Simulation summary

Boron incorporated on the silicon sublattice (next to 1 C) in SnSi2CGe2 in P3m1, No. 156 (under -2% of biaxial strain in the (0001) plane (on the ordered crystal's own axes), 25% B) was studied in r2SCAN0, where its calculated gap between filled and empty levels equals 0.000 eV.
Within PET-OMat-S (machine-learned potential), a neutral silicon-on-cobalt antisite defect in cobalt disilicide in R-3m, No. 166 (under -2.25% of biaxial strain in the (111) plane, 24-atom cell, Si-rich) is found to have a formation energy of 1.30 eV.
Experimentally, MoO2 (P21/c) has a work function of 5.9 eV (photoemission spectroscopy). A (100)-oriented surface of rutile molybdenum dioxide in P42/mnm, No. 136 (9.3 Å film) was studied in optB88-vdW, where its work function equals 4.91 eV.
A two-dimensional (2D) nanosheet of In2Sb2TeSe5 was studied in DFT-HSE06 (remark: doubtful: it includes the strain energy of another functional's geometry), where its energy of mixing from InSbTe3 and InSbSe3 as such sheets equals 28.24 meV/atom.
Within DFT-PBEsol, N substituting for O (next to 3 Mg and 3 Zn) in Mg3ZnO4 in R-3m (1 in 16) is found to have a net spin moment of the cell of 1 μB and a largest spin moment on one atom of 0.428 μB.
A (001)-oriented surface of CoNi2Si6 in Immm, No. 71 (17.0 Å film) was studied in DFT-PBEsol, where its work function equals 4.82 eV.
Mn3Cu3Sn2 in Amm2 was studied in DFT-PBE, where its net magnetic moment equals 1.04 μB per atom.
Within vdW-DF-C09, a (100)-oriented surface of Ni2Cu5 in C2/m, No. 12 (12.4 Å film) is found to have a surface energy of 2.63 J/m².
The (100) surface of SnO2 in I4/m (10.7 Å film) was studied in DFT-PBEsol, where its mean distance to the nearest neighbour equals 2.036 Å, its distance between the film's outermost nuclei equals 10.32 Å and its shortest distance between two atoms equals 1.992 Å.
Within MACE-MPA-0 (machine-learned potential), ε-lutetium(III) sulfide is found to have a formation energy of -2.07 eV per atom.
Experimentally, C (Fd-3m) has a band gap of 5.4 eV (diamond, 298 K). Within rSCAN, diamond (carbon) is found to have a calculated band gap of 4.39 eV.
Within DFT (LDA), a (11-20)-oriented surface of HgZnTe2 in R3m, No. 160 (11.3 Å film) (remark: doubtful: it includes the strain energy of another functional's geometry) is found to have a surface energy of 0.30 J/m².
TiMoS2Se2 in P-6m2 was studied in MS2, where its density of states within about 0.4 eV of the Fermi level equals 0.349 states/eV per atom.
Tantalum incorporated on the molybdenum sublattice (next to 8 Mo) in Mo3Re in P4/mmm, No. 123 (16.7% Ta) was studied in DFT-r2SCAN, where its lattice constant a equals 4.463 Å, its lattice constant c equals 3.152 Å, its mean distance from the doped site to its 8 nearest neighbours equals 2.732 Å and its change in volume per atom equals 1.533 %.
Within MACE-MPA-0 (machine-learned potential), Cs3CuAu2Zr3N6 in C222, No. 21 is found to have a formation energy of -0.34 eV per atom.
The (11-20) surface of TiWCP in R3m (6.3 Å film) was studied in DFT-PBE, where its density of states within about 0.2 eV of the Fermi level equals 0.698 states/eV per atom.